transition-state theory on ωB97M-V//r2SCAN+rVV10 gives the reaction [C4H9O3P]H* + Mo(NtBu)2(NMe2)2 → [C4H9O3P]Mo(NtBu)2(NMe2)* + HNMe2 (Mo(NtBu)2(NMe2)2 = bis(tert-butylimido)bis(dimethylamido)molybdenum) at a full inhibitor layer of butylphosphonic acid (bound by BuPO3H2 + OH* → PC4H10O3* + H2O; 3.4 per nm²), less one molecule per cell, on amorphous SiO₂ with 4.1 OH/nm² (1.45 nm² cell, gas at 10 Pa) (remark: not checked against measurements; a chelated product may be lower; a lower path may exist; from a constrained structure, not a true saddle; one patch of a glass that a learned potential made; the slab has a lower form; the top may be a constrained point on the way into the layer; with estimated vibrations) a log10 k_r (reverse reaction, k_r in s⁻¹) at 250 °C of -0.6.
transition-state theory on rev-vdW-DF2//r2SCAN+rVV10 predicts that the reaction Ru(C6H6)(chd) → Ru(chd)* + C6H6* (Ru(C6H6)(chd) = (benzene)(1,3-cyclohexadiene)ruthenium) on clean Co(0001) surface (0.84 nm² cell, gas at 10 Pa) (remark: this method missed its lab check on sticking probabilities; a higher saddle may lie on the way; crowded by its periodic images; the saddle may be that of another motion) has a log10 k_r (reverse reaction, k_r in s⁻¹) at 250 °C of 2.8.
transition-state theory on r2SCAN+rVV10 predicts that the reaction Hf(NMe2)4 → C8H23HfN4* + H* (by C-H scission; Hf(NMe2)4 = tetrakis(dimethylamido)hafnium) at a full inhibitor layer of 3-hexyne (bound by hexyne → C6H9* + ½ H2; 3.2 per nm²) on clean Ru(0001) surface (1.57 nm² cell, gas at 10 Pa) (remark: not checked against measurements; a product has no bond to the surface, and might desorb; with estimated vibrations) has a log10 k_r (reverse reaction, k_r in s⁻¹) at 250 °C of 6.8.
transition-state theory on rev-vdW-DF2//r2SCAN+rVV10 gives the reaction Hf(NMe2)4 → C8H23HfN4* + H* (by C-H scission; Hf(NMe2)4 = tetrakis(dimethylamido)hafnium) at a full inhibitor layer of 3-hexyne (bound by hexyne → C6H9* + ½ H2; 3.3 per nm²) on clean Mo(110) surface (1.54 nm² cell, gas at 10 Pa) (remark: not checked against measurements; a product has no bond to the surface, and might desorb; with estimated vibrations) a log10 k_r (reverse reaction, k_r in s⁻¹) at 250 °C of -1.9.
transition-state theory on ωB97M-V//r2SCAN+rVV10 predicts that the reaction O-H* + Hf(NMe2)4 → O-Hf(NMe2)3* + HNMe2 (Hf(NMe2)4 = tetrakis(dimethylamido)hafnium) at a full inhibitor layer of trimethoxy(propyl)silane (bound by Si(nPr)(OMe)3 + H* → SiC5H13O2* + CH4O; 1.6 per nm²) on amorphous Ta₂O₅ with 4.7 OH/nm² (1.27 nm² cell, gas at 10 Pa) (remark: not checked against measurements; one patch of a glass that a learned potential made; other bonds change too; the slab has a lower form; with estimated vibrations) has a log10 k_r (reverse reaction, k_r in s⁻¹) at 250 °C of 6.7 and a log10 of the probability of reaction per gas-surface collision at 250 °C of 0.0.
transition-state theory on r2SCAN+rVV10 gives the reaction O-H* + MoOF4 → O-MoOF3* + HF on TiN(111) + 1 ML O (next-layer N sites) + 1/3 ML H (on O) (0.93 nm² cell, gas at 10 Pa) (remark: this method missed its lab check on sticking probabilities; with estimated vibrations) a log10 k_r (reverse reaction, k_r in s⁻¹) at 250 °C of 12.3 and a log10 of the probability of reaction per gas-surface collision at 250 °C of 0.0.
transition-state theory on optB88-vdW//r2SCAN+rVV10 predicts that the reaction Ru(tmm)(CO)3 → C7H5O3Ru* + H* (by C-H scission; Ru(tmm)(CO)3 = tricarbonyl(trimethylenemethane)ruthenium) at a full inhibitor layer of aniline (bound by aniline → C6H6N* + ½ H2; 2.0 per nm²) on clean W(110) surface (1.48 nm² cell, gas at 10 Pa) (remark: not checked against measurements; no path to this product was searched; with estimated vibrations) has a log10 k_r (reverse reaction, k_r in s⁻¹) at 250 °C of 4.9.
transition-state theory on r2SCAN+rVV10 predicts that the reaction O-H* + SiPh(OMe)3 → O-SiPh(OMe)2* + MeOH (SiPh(OMe)3 = trimethoxy(phenyl)silane) on amorphous HfO₂ with 6.7 OH/nm² (1.19 nm² cell, gas at 10 Pa) (remark: this method missed its lab check on sticking probabilities; one patch of a glass that a learned potential made; the saddle covers only part of the step) has a log10 k_r (reverse reaction, k_r in s⁻¹) at 250 °C of 8.2 and a log10 of the probability of reaction per gas-surface collision at 250 °C of -0.2.
transition-state theory on HSE06-D3(BJ)//r2SCAN+rVV10 predicts that the reaction N-H* + AlCl3 → N-AlCl2* + HCl on amorphous Si₃N₄ surface with 4.3 NH₂ nm⁻² and 4.3 NH nm⁻² (1.16 nm² cell, gas at 10 Pa) (remark: r2SCAN+rVV10 missed its lab check on sticking probabilities; its edge-sharing tetrahedra may be unusually reactive; one patch of a glass that a learned potential made; the adsorbed by-product has given its proton to another atom; the slab has a lower form) has a log10 k_r (reverse reaction, k_r in s⁻¹) at 250 °C of 8.0.
transition-state theory on HSE06-D3(BJ)//r2SCAN+rVV10 gives the reaction [C2H3O2]* + MoO2Cl2 → Cl* + [C2H3O2]MoO2Cl* at a full inhibitor layer of acetic acid (bound by AcOH + OH* → C2H3O2* + H2O; 5.7 per nm²) on wurtzite-type CoO(0001) surface with a bridging OH coverage of 5.7 nm⁻² (model of the native oxide of Co) (1.40 nm² cell, gas at 10 Pa) (remark: not checked against measurements; from a constrained structure, not a true saddle; in the adsorbed product the ligand only bridges to the surface; with estimated vibrations) a log10 k_r (reverse reaction, k_r in s⁻¹) at 400 °C of 9.8.
transition-state theory on rev-vdW-DF2//r2SCAN+rVV10 predicts that the reaction [C5H7O2]* + HfCpCl3 → Cl* + [C5H7O2]Hf(C5H5)Cl2* (HfCpCl3 = trichloro(cyclopentadienyl)hafnium) at a full inhibitor layer of acetylacetone (enol) (bound by Hacac → C5H7O2* + ½ H2; 2.7 per nm²) on clean Cu(111) surface (1.48 nm² cell, gas at 10 Pa) (remark: not checked against measurements; a product has no bond to the surface, and might desorb; from a constrained structure, not a true saddle; the top may be a constrained point on the way into the layer; with estimated vibrations) has a log10 k_r (reverse reaction, k_r in s⁻¹) at 250 °C of -7.9.
transition-state theory on rev-vdW-DF2//r2SCAN+rVV10 gives the reaction MoF5* + H2 → MoHF4* + HF on AlN(0001), with NH2 on three in four of the top Al atoms and NH3 on the rest, carrying the product of N-H* + MoF6 → N-MoF5* + HF (1.00 nm² cell, gas at 10 Pa) (remark: not checked against measurements; a lower path may exist; the adsorbed by-product has given its proton to another atom; the polar slab has an unscreened field; the precursor's own reaction is doubtful; the reference surface relaxed to a lower form) a log10 k_r (reverse reaction, k_r in s⁻¹) at 250 °C of 9.6.